## ordered Sn₀.₅Ge₀.₅C (Amm2)
RPA@r2SCAN results
energy relative to the composition-weighted average of GeC and SnC in their Cmmm forms: 44.67 meV/atom

## IrNi₇GeSi₇ (Pm), Mn_Ni defect (site 3 of 7), dopant: Mn, 14.3%
rMS-RPBEl results
D(E) averaged from about 0.4 eV below to about 0.4 eV above EF: 0.275 states/eV per atom

## BaMgS2, (001) film, about 9 Å thick (on the ordered crystal's own axes), with Sr for the outermost Ba
HSE results
computed minimum direct band gap: 3.490 eV

## La₂NiSn₄ (Amm2), (0 1 0) slab, 6.8 Å thick film
HSE results
remark: doubtful: it includes the strain energy of another functional's geometry
E_surf: 1.1 J/m2

## Hf₂Ti₂C₃N (R3̄m), V_Hf⁰ defect, 32 atoms per supercell, pure elements as reference
PET-OMAD-S (machine-learned potential) results
ΔEf: 8.6 eV

## ScPtZn (Cmcm)
HSE results
D(E) averaged from about 0.4 eV below to about 0.4 eV above EF: 0.381 states/eV per atom

## ordered Mg₀.₅Cd₀.₅S₀.₇₅Te₀.₂₅ (R3m), V_Cd⁰ defect (site 1 of 2), 32 atoms per supercell, pure elements as reference
r²SCAN results
ΔEf: 4.0 eV

## PrSF (P4/nmm)
LDA+U results
maximum atom-resolved spin moment: 1.930 Bohr magnetons

## CoAuSn₆ (R3̄), Pt_Au defect, sublattice concentration 1/4
r2SCAN+SOC results
remark: doubtful: it includes the strain energy of another functional's geometry
substitution energy: -0.4 eV

## InAl₅As₃Sb₃ (P3m1), Pb_In defect, sublattice concentration 1/4
optB88-vdW results
remark: doubtful: it includes the strain energy of another functional's geometry
substitution energy: 1.2 eV

## CsZnAs (C2/m), (0 1 0) slab, 6.3 Å thick film
TM results
ionization energy: 3.5 eV

## ordered Cu₃Ag₂Zn₀.₅Cd₀.₅ (Amm2)
r²SCAN results
ρ: 9.538 g/cm³
mean NN distance: 2.649 Å
a: 7.274 Å
unit cell dimension b: 3.976 Å
c: 11.93 Å
average distance between Zn and its 12 nearest neighbours: 2.704 Å